Computed values

AlF3/α-AlF3(01-12) with one AlF3 unit added, reaction Al* + 3 F* → AlF3(g) at the added Al atom (originally bonded to 5 F), periodic surface cell, 1.92 nm² in area by r2SCAN+rVV10 (remark: not checked against measurements) -> energy cost of releasing the etch product from the surface into the gas phase 3.51 eV
adsorbate-free amorphous Al2O3, reaction Al(hfac)3* + 3 H* (on O) → Al vacancy holding 3 H + Al(hfac)3(g) at a top Al atom (originally bonded to 3 O), periodic surface cell, 1.11 nm² in area by rev-vdW-DF2//r2SCAN+rVV10 (remark: not checked against measurements; a state may be metastable; crowded by its periodic images; one patch of a glass that a learned potential made) -> energy cost of releasing the etch product from the surface into the gas phase 1.80 eV
amorphous HfO2 (6.7 F nm⁻²), reaction HfBr4* → Hf vacancy + HfBr4(g) at a top Hf atom (originally bonded to 5 F and 1 O), periodic surface cell, 1.19 nm² in area by r2SCAN+rVV10 (remark: not checked against measurements; a state may be metastable; one patch of a glass that a learned potential made; the surface is metastable, as it has a lower form) -> energy cost of releasing the etch product from the surface into the gas phase 4.10 eV